When acetic acid adsorbed on fluorinated wurtzite ZnO(0001), with 5.6 bridging F per nm² (coverage 0.92 per nm², intact) is calculated with ωB97M-V//r2SCAN+rVV10 (remark: not checked against measurements; the slab has an unscreened polarization field; at best metastable, as a reacted form is lower in r2SCAN+rVV10), the Ead (negative values indicate attraction to the surface) is -1.54 eV.

We ran r2SCAN+rVV10 on SiH3(NMe2) adsorbed on fluorinated bixbyite In2O3(111), with 10.1 F per nm² (coverage 0.56 × 10¹⁴ cm⁻², molecular state) (remark: not checked against measurements; one of several forms of this termination) and found that its Ead (negative values indicate attraction to the surface) is -1.31 eV.

When the first transition state for Sc–O bond cleavage in ScF2(H2O)-OSc(OH)2(H2O) (Sc2O3 cluster model) by H3PO4 in water (3 further explicit waters, etchant at 1 mol/L, a path on which the metal first binds the new group; at this point: Sc-O forms) is calculated with ωB97M-V/SMD//B3LYP-D4, the Wiberg bond index of the Sc–O bond to the leaving group is 0.51, the IAO-derived charge of the scandium center is 1.50 e, the IAO charge q(O) of the leaving atom is -0.82 e and the Wiberg bond index of the forming Sc–O bond is 0.07.

We ran HSE06 on the Mg–S complex (Mg_Hf–S_O) in baddeleyite-type hafnium(IV) oxide (charge -1, spin 1/2, on the O site with 3 Hf at a mean 2.08 Å, about C1 symmetry, nucleus: Hf with 6 O at 2.09 to 2.22 Å and 1 S at 2.47 Å, 2.47 Å from the atom with the most spin) (remark: this charge is never the stable one; the isotropic part lacks core polarization) and found that its ¹⁷⁷Hf HFC principal value Aii (lowest in magnitude) is -13.9 MHz, its ¹⁷⁷Hf principal hyperfine coupling constant (middle by magnitude) is -14.1 MHz and its ¹⁷⁷Hf A-tensor eigenvalue of largest magnitude is -15.8 MHz.